DFT results

Pd2Zn5, (100)-cut slab, about 13 Å thick, with Li for the outermost Zn by PBEsol => average nearest-neighbour interatomic distance 2.565 angstrom, vertical distance between the top and bottom atoms 12.55 angstrom, nearest-neighbour separation between a substitutional atom and the host film 2.586 angstrom
KLi2LuSb2 [#164], (11-20) face, 11.5 Å film by HSE06 => average nearest-neighbour interatomic distance 2.876 angstrom, distance between the top and bottom atomic planes of the slab 9.913 angstrom, shortest nearest-neighbor distance 2.667 angstrom
YNi2Al2 [#139], (100) face, 8.1 Å film by r2SCAN => average nearest-neighbour interatomic distance 2.453 angstrom, distance between the top and bottom atomic planes of the slab 6.467 angstrom, shortest nearest-neighbor distance 2.308 angstrom
CoPd3Ni3 [#44], (010) face, 8.9 Å film by PBEsol => average nearest-neighbour interatomic distance 2.471 angstrom, distance between the top and bottom atomic planes of the slab 7.376 angstrom, shortest nearest-neighbor distance 2.334 angstrom
CdHgSe2 [Cm], (010) surface, 10.8 Å film by HSE06 => average nearest-neighbour interatomic distance 2.619 angstrom, distance between the top and bottom atomic planes of the slab 9.108 angstrom, shortest nearest-neighbor distance 2.583 angstrom
Ti2CuAl [#11], (001) face, 7.5 Å film by r2SCAN => average nearest-neighbour interatomic distance 2.614 angstrom, distance between the top and bottom atomic planes of the slab 5.459 angstrom, shortest nearest-neighbor distance 2.536 angstrom
HgGeSe [P21/m], (100) surface, 15.7 Å film by PBEsol => average nearest-neighbour interatomic distance 2.701 angstrom, distance between the top and bottom atomic planes of the slab 14.87 angstrom, shortest nearest-neighbor distance 2.540 angstrom
Ru3Ir [Imm2], (100) surface, 5.4 Å film by r2SCAN => average nearest-neighbour interatomic distance 2.522 angstrom, distance between the top and bottom atomic planes of the slab 3.849 angstrom, shortest nearest-neighbor distance 2.498 angstrom
Ba3Ga4Si2 [#12], (110) face, 16.2 Å film by r2SCAN => average nearest-neighbour interatomic distance 2.763 angstrom, distance between the top and bottom atomic planes of the slab 15.24 angstrom, shortest nearest-neighbor distance 2.312 angstrom
MnRh3Ga2 [P-3m1], (11-20) surface, 8.5 Å film by PBEsol => average nearest-neighbour interatomic distance 2.529 angstrom, distance between the top and bottom atomic planes of the slab 6.509 angstrom, shortest nearest-neighbor distance 2.497 angstrom
TiCuGeSi [#129], (100) face, 10.8 Å film by r2SCAN => average nearest-neighbour interatomic distance 2.492 angstrom, distance between the top and bottom atomic planes of the slab 9.506 angstrom, shortest nearest-neighbor distance 2.414 angstrom
Ta4FePt [P4/mcc], (101) surface, 3.9 Å film by r2SCAN => average nearest-neighbour interatomic distance 2.423 angstrom, distance between the top and bottom atomic planes of the slab 2.299 angstrom, shortest nearest-neighbor distance 2.255 angstrom